Task: estimate the r2SCAN result for In₁₅Cd₈AgBr₃₂ (010) (Cm) (remark: perhaps lowered by a distortion).
Answer: surface formation energy 0.1 J/m²

Q: What does r2SCAN give for Cu₂GeSe₂S (Cc)?
A: The G is 32 GPa and the elastic modulus is 83 GPa.

Q: What does HSE06 give for WTeO₆ (P2₁/c)?
A: The computed band gap is 3.5 eV.

Task: estimate the r2SCAN+rVV10 result for Ge₄Te₃S (R3m).
Answer: calculated density 5.62 g/cm^3, decomposition energy ΔE_d (compound minus competing phases) 69 meV/atom and cohesive energy E_c 3.41 eV atom⁻¹